Computed values

SevenNet-0 (machine-learned potential) gives CsCuO (Cmcm) an E_form of -1.00 eV per atom. DFT-PBE predicts that InBN2 (P3m1) has a directional harmonic mean hole mass ⟨1/m_h*⟩⁻¹ of 0.404 m₀. SevenNet-0 (machine-learned potential) predicts that BaSrRu2O6 (Amm2) (+1% uniaxial strain along [100]) has a cell volume per atom of 13.2 Å^3/atom. DFT-PBEsol predicts that NaLiGa2Se4 (C2221) (+0.5% uniaxial strain along [010]) has a directional harmonic mean hole mass ⟨1/m_h*⟩⁻¹ of 0.791 m₀, an E(ε) − E(0) of 0.036 meV atom⁻¹ and an axial stress under uniaxial loading (tensile positive) of 0.091 GPa. DFT-r2SCAN predicts that tetragonal AgCo2Ta (P4/mmm) (remark: doubtful: it includes the strain energy of another functional's geometry) has an E_form of 0.24 eV per atom. DFT-PBE predicts that hexagonal Hf5N6Zr (P-6m2) (-2.4% biaxial strain in the (11-20) plane) has a unit cell dimension a of 3.110 Å, a lattice constant c of 15.96 Å, a mass density of 13.02 g/cm^3, a mean nearest-neighbour distance of 2.217 Å, a shortest Zr–neighbor distance in the first coordination shell of 2.240 Å and a longest Zr bond length in the first coordination shell of 2.279 Å. DFT-PBEsol gives rhombohedral ordered Ge1.5Si1.5N4 (R3) (+1.5% uniaxial strain along [0001]) a conduction-band effective mass of 0.34 m₀. SevenNet-l3i5 (machine-learned potential) gives TaW2 (Fmmm) (+2% uniaxial strain along [100]) an E(ε) − E(0) of 3.787 meV atom⁻¹ and an axial stress under uniaxial loading (tensile positive) of 3.582 GPa. DFT (LDA) gives tetragonal LaPbSc (I4/mmm) a density of states within about 0.2 eV of the Fermi energy of 1.578 states/eV per atom. PW91 gives α-Ti (P63/mmc) (+2.4% biaxial strain in the (0001) plane) a density of states within about 0.2 eV of the Fermi energy of 1.122 states/eV per atom, an average electron speed at the Fermi level of 2.624 10⁵ m/s, an E(ε) − E(0) of 8.571 meV atom⁻¹ and a mean in-plane normal stress in the tension-positive convention of 4.384 GPa. PBE0@PBE predicts that hexagonal GeO2 has a calculated energy band gap of 5.82 eV. Experimentally, it has a band gap of 6.6 eV (hexagonal, quartz type). DFT-PBE gives Sc3AlN4 (Pm) (+3% uniaxial strain along [100]) a unit cell dimension a of 4.660 Å, a lattice constant b of 3.550 Å, a lattice constant c of 6.270 Å, a mass density of 3.489 g/cm^3, a mean nearest-neighbour distance of 2.025 Å and a shortest Sc–neighbor distance in the first coordination shell of 2.053 Å. GFN1-xTB (tight binding) gives trigonal ordered W0.25Mo0.75S1.75Se0.25 (P3m1) (-1% biaxial strain in the (0001) plane) (remark: doubtful: it relaxed to a cell whose proportions differ from the given one's by over 8%) a cell volume per atom of 17.5 Å^3/atom. DFT-PBEsol gives tetragonal O2Tc (P42/mnm) a density of states within about 0.2 eV of the Fermi energy of 0.605 states/eV per atom. CHGNet 0.3.0 (machine-learned potential) predicts that tetragonal ordered ZnSe0.5S0.5 (P-4m2) (-1% biaxial strain in the (001) plane) has a cell volume per atom of 21.6 Å^3/atom. PW91 gives InPt (Pm-3m) a density of states within about 0.2 eV of the Fermi energy of 0.385 states/eV per atom and an average electron speed at the Fermi level of 9.658 10⁵ m/s.